{"compound": "zinc-blende GaAs", "space_group": "F-43m", "system": "C on As's site next to Te on As's site, charge 0, atom: Ga with 1 C at 2.02 Å, 2 As at 2.49 Å and 1 Te at 2.76 Å, 2.0 Å from the defect", "method": "PBEsol ΔSCF on r²SCAN geometries", "remark": "such values missed their lab check, which had only other elements; one k-point can split like atoms by about 0.3 eV", "Ga 2p core-level binding energy shift from the defect-free crystal [eV]": 0.12}
{"compound": "amorphous InGaZnO4 surface with 6.9 OH groups per nm²", "system": "band of the bend of OH bonded to Hf and In (the higher in wavenumber of 2 such; one mode per cell) at the reacting site before the step O-HfCl3* + H2O → O-HfCl2(OH)* + HCl (earlier: HfCl4 binds at O-H and loses Cl as HCl), lateral cell size 1.2 nm²", "method": "DFT-PBEsol", "remark": "such values missed their lab check in r2SCAN+rVV10; one small patch, and a learned potential made the glass; other bonds also changed, which the equation doesn't show", "ω_harm [1/cm]": 1251}
{"compound": "4H-SiC", "space_group": "P63mc", "system": "Al on Si's site next to Si on C's site, on the quasi-cubic site of C and the quasi-cubic site of Si, net spin 1 μB at charge 0 and 0 μB at charge -1", "method": "r²SCAN + one-dimensional multiphonon theory with HSE06 coupling", "remark": "the pair isn't bound at some charges; other routes probably dominate; such values missed their lab check badly, and real capture can be far faster", "direct multiphonon-emission cross section for conduction-band electron capture at 300 K, q = 0 [cm²]": 3.8e-21}
{"compound": "thermal ALD of Ni on Ni(111) from NiCl2, then HI, then H2", "system": "doses: 10 Pa for 2 s then 100 Pa for 10 s then 100 Pa for 10 s, with 5 s purges", "method": "a mean-field microkinetic model on RPBE//rev-vdW-DF2 (worse than guessing on published processes)", "remark": "this model missed its lab check; growth may be false or begin too cold, as the functionals may put it too far downhill; etching; etching may be this functional's error", "net GPC (Ni, 300 °C) [atoms/nm²]": -350, "net GPC (Ni, 400 °C) [atoms/nm²]": -2100}
{"compound": "AlN", "space_group": "P63mc", "system": "cleavage through a sheet of C on N sites in the (10-10) plane, wurtzite structure, 1.62 C per nm² or 1 per 4 primitive cells of the plane, neutral cell, cut between atomic planes 1.79 Å apart, with Al and N outermost on both sides", "method": "DFT-r2SCAN", "remark": "not checked against measurements", "change in unrelaxed cleavage energy per C atom with respect to the pristine crystal [eV]": -0.77, "σ_max of the rigid traction–separation curve [GPa]": 43.9, "peak traction change Δσ_max/σ_max,0 relative to the pure crystal [%]": -1.4}
{"compound": "amorphous In-Ga-Zn oxide (In:Ga:Zn = 3:2:1)", "system": "O atom (bonded to 3 In; 2.75 Å from the defect) at an O vacancy holding one H (charge +1; as H on metal; the missing O was bonded to 4 In; nearest metals In at 2.0 Å, In at 2.2 Å, In at 2.2 Å, In at 2.3 Å and Ga at 3.3 Å)", "method": "DFT-r2SCAN", "remark": "not checked against measurements; a learned potential made the glass; without the cell's charged background, about 0.2 eV higher per unit of positive charge; with the core hole its sign may differ", "O 1s BE shift (initial state only) vs. mean O BE of the defect-free film [eV]": -0.27, "initial-state chemical shift of the O 1s XPS binding energy from the same atom's defect-free value [eV]": 0.10}
{"compound": "gaseous BrF5", "system": "name: bromine pentafluoride", "method": "G0W0@ωB97X-D3(BJ)//ωB97X-D3(BJ)", "binding energy of occupied level 1 counted down from the HOMO, degenerate levels counted once [eV]": 13.6, "binding energy of occupied level 2 counted down from the HOMO, degenerate levels counted once [eV]": 15.2, "binding energy of occupied level 3 counted down from the HOMO, degenerate levels counted once [eV]": 15.6, "binding energy of occupied level 4 counted down from the HOMO, degenerate levels counted once [eV]": 16.0, "binding energy of occupied level 5 counted down from the HOMO, degenerate levels counted once [eV]": 16.5, "binding energy of occupied level 6 counted down from the HOMO, degenerate levels counted once [eV]": 17.8}
{"compound": "adsorbed W monomer on a pseudomorphic Cu double layer on Ru(0001)", "method": "transition-state theory on PBEsol", "remark": "not checked against measurements; the adatom is metastable, as it's lower once it enters or rearranges the surface; it's partly embedded in the top layer; functionals disagree on its spin; the added element's arrangement is assumed; the prefactor is assumed, and may be tenfold off", "jump rate per path along the easiest diffusion direction at 25 °C [s⁻¹]": 3000, "jump rate per path along the easiest diffusion direction at 100 °C [s⁻¹]": 280000, "jump rate per path along the easiest diffusion direction at 250 °C [s⁻¹]": 5.4e+07, "jump rate per path along the easiest diffusion direction at 400 °C [s⁻¹]": 1.1e+09}
{"compound": "Ti(CH3)2(ads) → Ti(CH2)(CH3)(ads) + H(ads) on Ti5Si3(0001) with mixed Si/Ti termination", "method": "RPBE//rev-vdW-DF2", "remark": "this method puts whole depositions too far uphill; the program warned about an electronic state", "reaction energy E_rxn, non-interacting separate adsorbates [eV]": -0.68}
{"compound": "the gas-phase dissociative electron attachment e⁻ + Zr(MeCp)(OMe) → Zr(OMe)⁻ + MeCp", "method": "CCSD(T)//ωB97X-D3(BJ)", "remark": "not checked against measurements", "reaction threshold energy from thermochemistry at 0 K [eV]": 4.09}
{"compound": "Ta", "space_group": "Im-3m", "system": "Si on Ta's site at the 1/2⟨111⟩ 71° mixed dislocation, Burgers vector 1/2⟨111⟩, line along ⟨111⟩, glide plane (110), one defect per 8.5 Å of line", "method": "DFT-PBEsol", "nearest-neighbor distance of Si at the dislocation core [Å]": 2.54, "Loewdin partial charge of the silicon atom at the dislocation core [e]": -0.26, "separation between the most favourable binding site and the centre of the dislocation core [Å]": 1.4, "Voronoi excess volume of its most favourable core site before segregation [%]": -4.4}
{"compound": "the reaction WCl6* → WCl5* + Cl* on Si-terminated tetragonal WSi2(112) precovered with 4.8 I per nm²", "system": "1.24 nm² cell", "method": "optB88-vdW//rev-vdW-DF2", "remark": "the same calculation in rev-vdW-DF2 missed its lab check on clean surfaces' barriers; the layer rearranges into a higher form than its reference, and a lower one may exist; the saddle has no imaginary mode on a rigid slab", "activation energy (Ea) relative to the adsorbed reactant state [eV]": 0.25}
{"compound": "amorphous La2Si2O7", "system": "reaction La-O + H2S → La-SH + H-O of one molecule with one La-O bond, at one 2.64 Å bond picked for a low transition state and for a low product, with the attacked La bonded to 9 O, and the leaving O to 3 La at angles of 95° and 138° to the bond", "method": "r²SCAN on r²SCAN+rVV10 geometries", "remark": "barely checked against measurements; a learned potential made the glass; other bonds change too; probably about 0.2 eV too low, to judge by coupled cluster on molecules; the search is unsure in glasses with a metal; the attacked bond doesn't fully break", "relative TS energy ΔETS (w.r.t. the gas-phase reactant and guest-free glass) [eV]": -0.06, "ΔE‡ relative to the molecule's lowest minimum beside the bond [eV]": 0.18}
{"compound": "alpha-Al2O3", "space_group": "R-3c", "system": "Ge on Al's site next to a vacancy of O, net spin 1 μB at charge +2 and 0 μB at charge +1", "method": "HISS", "remark": "one charge is never the lowest (negative U); such values missed their lab check", "full width at half maximum of the emission band at 0 K for electron capture at charge +2 [eV]": 0.66}
{"compound": "the product complex of the gas-phase ligand exchange Cu(P(CH3)3)(acac) + SiH2Cl2 → Cu(P(CH3)3)Cl + SiH2ClOC(CH3)(CHC(CH3)(O))", "system": "singlet; acac: acetylacetonate", "method": "PBE0-D3(BJ)//ωB97X-D3(BJ)", "remark": "not checked against measurements", "relative enthalpy ΔH at 298 K (isolated reactants taken as zero) [kJ mol⁻¹]": -91.0}
{"compound": "wurtzite GaN co-doped with Ca (25% of cation sites) and Nb (12.5% of cation sites)", "system": "σ = 0, single SQS configuration, Ga30Ca12Nb6N48", "method": "r²SCAN+rVV10", "average volume per cation [Å³]": 26.33, "c/a": 1.609, "u_avg (wurtzite internal parameter)": 0.3842}
{"compound": "aminated monoclinic HfO2(001), with 3.8 bridging NH2 and 3.8 bridging OH per nm², after adding 3.8 HF per nm²", "system": "one impact of a neutral 25 eV Ar atom, projectile launched perpendicular to the surface, aimed to miss fluorine at height 0.3 Å by 0.12 Å and hafnium at depth 0.8 Å by 1.94 Å, 0 K substrate, negative depths lie above the highest host atom", "method": "r²SCAN molecular dynamics", "remark": "one trajectory, not a mean", "projectile dNN (t = 1.2 fs) [Å]": 3.00, "projectile dNN (t = 7.1 fs) [Å]": 2.67, "projectile dNN (t = 13 fs) [Å]": 2.27, "projectile dNN (t = 19 fs) [Å]": 1.71, "projectile dNN (t = 22.7 fs) [Å]": 1.55, "projectile dNN (t = 29.2 fs) [Å]": 1.84}
{"compound": "P substituting for Ni at the (111) twin boundary in MnP-type NiSi", "system": "0.88 solute atoms per nm²", "method": "RPBE", "remark": "not checked against measurements", "energy of segregation from the same kind of site in bulk NiSi to the most stable site (negative if bound) [eV]": -1.24}
{"compound": "monoclinic zirconia", "space_group": "P2_1/c, monoclinic", "system": "substitutional La impurity at the Zr site neighboring a substitutional Ta impurity at the Zr site (La_Zr–Ta_Zr), charge +1, spin 1/2, about C1 symmetry, nucleus: O with 1 O at 2.09 Å, 1 Ta at 2.12 Å and 3 Zr at 2.22 to 2.71 Å, with the most spin", "method": "DFT-HSE06", "remark": "a lower, rearranged state exists", "¹⁷O A-tensor eigenvalue of smallest magnitude [MHz]": 23.3, "intermediate-magnitude principal value of the ¹⁷O hyperfine tensor [MHz]": 24.5, "oxygen-17 hyperfine interaction tensor eigenvalue farthest from zero [MHz]": -250, "A_iso^core(¹⁷O) [MHz]": 79.1}
{"compound": "clean GaSb(110) surface", "system": "etch step *GaBr + HBr(g) → *GaBr-Br + H (on 1 Sb), where Br is shared with Ga (HBr splitting its H-Br bond; once the site has reacted with 1 HBr), periodic slab with a lateral area of 1.58 nm²", "method": "r²SCAN+rVV10", "remark": "not checked against measurements; a barrierless path may exist; a higher saddle may lie on the way; the molecule first splits at other atoms; the saddle covers only a later part of the step", "barrier height above the first point on the reaction path [eV]": 0.91, "transition-state energy relative to the separated reactants [eV]": -0.25}
{"compound": "(101)-oriented alpha-cristobalite SiO2 with 4.9 Q3 Si-OH surface sites per nm²", "system": "band of the Mo-O stretch of O bonded to Mo (one mode per cell) at the reacting site after the step O-MoOCl3* + NH3 → O-MoOCl2(NH2)* + HCl (earlier: MoOCl4 binds at O-H and loses Cl as HCl), lateral cell size 1.6 nm²", "method": "DFT-PBEsol", "remark": "not checked against measurements; the product may have lower forms; rough, from few k-points", "IR band intensity per simulation cell (sum over both field directions parallel to the surface) [km/mol]": 130}
{"compound": "HfZrO4", "space_group": "Pc", "system": "C on O's site next to Ta on Hf's site, polar orthorhombic phase, Hf and Zr in alternate (001) planes, charge 0, spin 1/2, on the O site with 2 Hf and 1 Zr at a mean 2.11 Å, about C1 symmetry, nucleus: Zr with 6 O at 2.04 to 2.30 Å and 1 C at 2.26 Å, 2.26 Å from the atom with the most spin", "method": "DD-PBE0 on HSE06 geometries", "remark": "this charge is never the stable one", "Voronoi spin population of the atom [electrons]": 0.007}
{"compound": "Ti(OH)3-OSi(OH)3 + HF2⁻ reaction in water (Ti–O bond breaking, Ti silicate cluster model)", "system": "3 extra explicit H2O, [etchant] = 1 M, incoming ligand coordinates to the metal first", "method": "PBE0-D3(BJ)/SMD//B3LYP-D4", "remark": "this method missed its lab check; the metal has fewer neighbors than in many solids, so may react far more easily than its film; the metal may hold too few waters; ωB97M-V's barriers on metals are below measured ones; forms with a further bridge, which can be much lower, were left out", "free energy of activation ΔG_act (25 °C, max. rise from reactants or any prior minimum) [kJ mol⁻¹]": 26.8, "log10 of the pseudo-first-order Eyring rate constant per bond in s⁻¹ at 25 °C and 1 mol/L etchant": 8.1}
{"compound": "silicon dangling bond back-bonded to three carbon atoms near the interface of SiO2 on the polar basal faces of 4H-SiC (model #3)", "system": "0.6 Å into the 4H-SiC from interface 1, the Si face, (0001), of 4H-SiC against SiO2, total charge 0, reaction: Si• + HCl → Si-Cl + H", "method": "LC-ωPBE", "remark": "one path at one site in one model; the released atom ends up bonded, not free; not checked against measurements", "forward reaction barrier [eV]": 0.60, "ETS − EFS [eV]": 3.37, "energy change of the reaction (products minus reactants) [eV]": -2.78}